ωB97M-V//r2SCAN+rVV10 run on a-Ta2O5 with a surface OH coverage of 4.7 per nm², dicarbonyl(cyclopentadienyl)(ethyl)ruthenium adsorbed, in-plane cell area 1.27 nm² (remark: not checked against measurements; one patch of a glass that a learned potential made; the slab has a lower form) finished: E_ads of the molecule (negative = bound) = -1.20 eV
rev-vdW-DF2//r2SCAN+rVV10 run on pristine (100) surface of TiN, MoOCl4 adsorbed, in-plane cell area 1.16 nm² (remark: not checked against measurements; the adsorbed molecule has a nearly broken bond) finished: E_ads of the molecule (negative = bound) = -5.04 eV
optB88-vdW//r2SCAN+rVV10 run on pristine Cu(111), (cyclopentadienyl)tris(dimethylamido)hafnium adsorbed on a full inhibitor layer of hexafluoroacetylacetone (enol) (bound by Hhfac → C5HO2F6* + ½ H2; 2.7 per nm²), in-plane cell area 1.48 nm² (remark: not checked against measurements) finished: E_ads of the molecule (negative = bound) = -0.85 eV
r2SCAN+rVV10 run on disordered RuO2/Ru(0001) with 3.8 OH nm⁻², a stand-in for ruthenium's native oxide, MoOCl4 adsorbed, in-plane cell area 1.57 nm² (remark: not checked against measurements; includes a rearrangement of the surface; its electronic state is in doubt; one patch of a glass that a learned potential made) finished: E_ads of the molecule (negative = bound) = -2.56 eV
r2SCAN+rVV10 run on pristine Ru(0001), dicobalt hexacarbonyl tert-butylacetylene adsorbed, in-plane cell area 1.01 nm² (remark: the adsorbed molecule has a nearly broken bond) finished: E_ads of the molecule (negative = bound) = -7.26 eV
rev-vdW-DF2//r2SCAN+rVV10 run on methylated amorphous SiO2 with 2.8 Si-CH3/nm² and 1.4 OH/nm² (model of SiOCH), MoOF4 adsorbed, in-plane cell area 1.45 nm² (remark: not checked against measurements; one patch of a glass that a learned potential made; the slab may have a lower form) finished: E_ads of the molecule (negative = bound) = -0.70 eV
r2SCAN+rVV10 run on amorphous Si3N4 with surface densities of 4.3 NH2 and 4.3 NH per nm², H2O adsorbed on a full inhibitor layer of methanesulfonic acid (bound by MeSO3H + NH2* → CH3SO3* + NH3; 3.4 per nm²), in-plane cell area 1.16 nm² (remark: this method missed its lab check on layers' densities and losses; one patch of a glass that a learned potential made; the slab has a lower form) finished: E_ads of the molecule (negative = bound) = -0.62 eV
optB88-vdW//r2SCAN+rVV10 run on hydroxylated m-ZrO2(-111) surface (4.5 bridging OH/nm²), tricarbonyl(trimethylenemethane)ruthenium adsorbed on a full inhibitor layer of acetic acid (bound by AcOH + OH* → C2H3O2* + H2O; 4.5 per nm²), in-plane cell area 1.33 nm² (remark: not checked against measurements) finished: E_ads of the molecule (negative = bound) = -0.89 eV
r2SCAN+rVV10 run on amorphous HfO2 with 6.7 OH per nm², tetrakis(dimethylamido)hafnium adsorbed on a full inhibitor layer of methoxytrimethylsilane (bound by SiMe3(OMe) + H* → SiC3H9* + CH4O; 2.5 per nm²), less one molecule per cell,, 1.19 nm² cell (remark: not checked against measurements; one patch of a glass that a learned potential made) finished: E_ads of the molecule (negative = bound) = -1.01 eV
r2SCAN+rVV10 run on pristine Mo(110), tris(dimethylamino)(methyl)silane adsorbed, in-plane cell area 1.12 nm² finished: E_ads of the molecule (negative = bound) = -1.74 eV
rev-vdW-DF2//r2SCAN+rVV10 run on amorphous MoO3 with 4.1 OH per nm² (a model of molybdenum's native oxide), bis(acetylacetonato)dicarbonylruthenium adsorbed, 1.46 nm² cell (remark: not checked against measurements; one patch of a glass that a learned potential made) finished: E_ads of the molecule (negative = bound) = -1.06 eV
optB88-vdW//r2SCAN+rVV10 run on a-Al2O3 with a surface OH coverage of 7.2 per nm², bis(ethylbenzene)molybdenum adsorbed on a full inhibitor layer of aniline (bound by aniline + OH* → C6H6N* + H2O; 4.5 per nm²), in-plane cell area 1.11 nm² (remark: not checked against measurements; crowded by its periodic images; one patch of a glass that a learned potential made; the slab has a lower form) finished: E_ads of the molecule (negative = bound) = -0.99 eV